Simulation summary

Within r²SCAN, a Hg atom occupying an Au lattice site in fischesserite (Ag₃AuSe₂) (1 in 4) (remark: doubtful) is found to have a ΔE_sub of 0.76 eV.
Within TM, a Hf atom occupying a Mo lattice site (site 3 of 4) in W₂Mo₇Pt₃ (No. 6) (1 in 14) (remark: doubtful: it includes the strain energy of another functional's geometry) is found to have a ΔE_sub of -0.45 eV.
An Ir atom occupying a Co lattice site in TiCo₄Pt (No. 216) (1 in 16) was studied in r²SCAN (remark: doubtful), where its ΔE_sub equals 0.06 eV.
Within MACE-MPA-0 (machine-learned potential), Al substituting for Ga in Hf5GaSb3 (P63/mcm) (1 in 4) is found to have a ΔE_sub of 0.58 eV.
A B atom occupying a C lattice site (next to 3 Hf, 2 Nb and 1 Ta) in Hf₃Ta₂NbC₆ (No. 2) (1 in 12) was studied in HSE, where its ΔE_sub equals 0.50 eV.
Within r2SCAN+rVV10, a Co atom occupying a Pt lattice site in Mg₅Rh₂Pt (No. 55) (1 in 4) is found to have a ΔE_sub of 2.76 eV.
A S atom occupying a Se lattice site (site 2 of 3) in Ba₂GeSe₄ (No. 11) (1 in 16) was studied in MACE-MPA-0 (machine-learned potential), where its ΔE_sub equals -0.05 eV.
Within r2SCAN+D4, an As atom occupying a S lattice site (next to 3 Ca and 3 Sb) in Ca₃Sb₂S₄Te₂ (No. 166) (1 in 16) is found to have a ΔE_sub of 2.04 eV.
Mn substituting for Si in C40 CrSi2 (P6222) (1 in 18) was studied in r2SCAN+rVV10 (remark: doubtful: it includes the strain energy of another functional's geometry), where its ΔE_sub equals 0.89 eV.
A Br atom occupying a Te lattice site (site 3 of 3) in Mg₄Zn₄S₅Te₃ (No. 156) (1 in 9) was studied in r²SCAN, where its ΔE_sub equals 0.21 eV.
Within GGA-PBEsol, a Pd atom occupying a Rh lattice site in LaRhSn₂ (No. 166) (1 in 8) is found to have a ΔE_sub of -0.27 eV.
A P atom occupying a S lattice site (5-fold site) in CsLiMgS₂ (No. 12) (1 in 12) was studied in HSE (remark: doubtful: it includes the strain energy of another functional's geometry), where its ΔE_sub equals 3.28 eV.